{"formula": "Y,Cl-codoped monoclinic ZrO2 (P21/c) with Y on 6.25% of cation sites and Cl on 3.12% of anion sites", "case": "fully relaxed, single Zr30Y2O62Cl2 SQS", "xc": "HSE06 hybrid DFT", "mean static permittivity (at fixed strain)": 19.9, "lowest principal static permittivity (at fixed strain)": 17.0, "middle principal static permittivity (at fixed strain)": 20.8, "highest principal static permittivity (at fixed strain)": 21.8}
{"formula": "amorphous Ga-Zn oxide (Ga:Zn = 2:1)", "case": "Ga atom (bonded to 5 O; 2.40 Å from the defect) at interstitial H (charge -1; as a hydroxyl; nearest metals Ga at 2.4 Å, Zn at 2.4 Å, Zn at 2.5 Å, Ga at 3.0 Å and Ga at 3.4 Å)", "xc": "r2SCAN meta-GGA", "remark": "such values missed their lab check; a learned potential made the glass; metals trap two of the electrons; includes a lasting rearrangement of the glass", "quadrupole coupling C_Q of ⁷¹Ga [MHz]": 31.4, "field-gradient asymmetry η": 0.52}
{"formula": "vacancy-compensated Zr-doped AlN in the layered hexagonal phase, kept flat, with 6.25% Zr and 2.08% vacancies per cation site", "case": "in-plane cell vectors of the wurtzite phase's (0001) plane scaled by 0% biaxial strain, one special quasi-random Al44Zr3N48 cell", "xc": "DFT-LDA", "remark": "not checked against measurements", "energy relative to the wurtzite film [meV per formula unit]": 294.6}
{"formula": "MoF6 adsorbed on the Mo(321) surface precovered with 5.4 × 10^14 Si atoms/cm²", "case": "supercell area of 1.11 nm²", "xc": "rev-vdW-DF2", "net Bader charge on the adsorbate [e]": -1.43, "work function change on adsorption [eV]": 0.98, "highest harmonic wavenumber of the adsorbate [cm-1]": 673}